(0001) surface of AlN, hydrogen-terminated away from the reaction site, reaction C2H5* → H* + C2H4(g) (β-hydride elimination; the group's β H atom goes to a surface Al atom that is two bonds from its site) at two neighbouring top atoms (Al-C2H5 and Al-H), H on three top atoms in four, 1.00 nm² cell; r²SCAN+rVV10; TS distance between the H and Al atoms that become bonded: 1.58 Å; R(C-H) in the transition-state geometry, bond broken: 2.70 Å; transition-state interatomic distance of the Al–C bond broken in the reaction, smaller of two values: 2.42 Å; transition-state interatomic distance of the Al–C bond broken in the reaction, larger of two values: 2.61 Å; ν_i(TS), lower bound: 81 1/cm